Within rev-vdW-DF2, an ordered monolayer of the carboxylic acid C13H10O2 (R-COOH → RCOO* + ½ H2, R = biphenyl-4-yl) on pristine (111) facet of Ni (grafting density 4.81 molecules/nm², 2 per simulation cell) (remark: not checked against measurements) is found to have an average reaction energy per adsorbate (uncoated surface and gas as reference, negative = favourable) of -1.52 eV, a reaction energy per unit area relative to the uncoated surface and gas-phase molecules (negative = favorable) of -7.3 eV/nm² and a bare-surface work function Φ0 of 5.36 eV. Within DFT (r2SCAN), an O atom (bonded to 2 In and 1 Ga; 3.09 Å from the defect) at an O vacancy (charge +2; the missing O was bonded to 2 In and 1 Ga; nearest metals Ga at 2.0 Å, In at 2.4 Å, In at 2.4 Å, Zn at 3.1 Å and Ga at 3.3 Å) in amorphous In-Ga-Zn oxide (In:Ga:Zn = 2:1:2) (remark: not checked against measurements; a learned potential made the glass; without the cell's charged background, about 0.2 eV higher per unit of positive charge; with the core hole its sign may differ) is found to have an initial-state ΔBE(O 1s) vs. the O mean in the defect-free film of -0.19 eV and an O 1s binding energy shift without final-state effects, relative to the same atom in the absence of the defect of 0.21 eV. Within PBEsol on HSE06 geometries, Sn on Ga's site with added F (charge 0; 5.0 Å into the amorphous InGaZnO4 from the interface; nearest its centre are F at 1.0 Å, Sn at 1.0 Å and O at 2.0 Å) in a stack of amorphous InGaZnO4 with an amorphous SiO2 overlayer (model #2) (remark: atoms' shifts narrowly missed their lab check; one small model of the interface) is found to have an initial-state contribution to the defect-induced O 1s binding-energy shift ΔEB of an individual atom 2.0 Å from the defect center (algebraically lower of 2 distinct shifts at that distance) of 0.20 eV, a defect-induced O 1s core-level binding energy shift (initial-state approximation, single atom at 2.0 Å from the defect centre, higher-valued of 2 groups there) of 0.27 eV, an initial-state contribution to the defect-induced O 1s binding-energy shift of an atom 2.2 Å from the defect's center of 0.15 eV, an initial-state contribution to the defect-induced Ga 2p binding-energy shift of an atom 2.7 Å from the defect's center of 0.19 eV, an initial-state contribution to the defect-induced O 1s binding-energy shift of an atom 2.8 Å from the defect's center of 0.19 eV and an initial-state contribution to the defect-induced Ga 2p binding-energy shift of an atom 2.9 Å from the defect's center of -0.04 eV. An O atom (bonded to 2 Si at 1.59 Å with an angle of 164°; 5.7 Å from the defect's centre; 5.9 Å into the amorphous SiO2 from the other interface) at interstitial H (charge +1; 4.8 Å into the amorphous SiO2 from the interface) in a stack of SiO2 on Si(001) under 1.5% biaxial compression was studied in PBEsol ΔSCF on HSE06 geometries (remark: atoms' shifts narrowly missed their lab check; one small model of the interface), where its O 1s CLS vs. mean BE inside defect-free a-SiO2 equals 0.45 eV, its O 1s binding energy shift due to initial-state effects, relative to the line averaged over the interior of the amorphous SiO2 before the defect is introduced equals 0.37 eV and its final-state term in ΔEB(O 1s), taking the interior mean of the defect-free amorphous SiO2 as zero equals 0.08 eV.